First-principles data

1. Cu2ZrSe3 (space group C2/m), (10-1) surface: DFT-r2SCAN surface formation energy 0.3 J/m²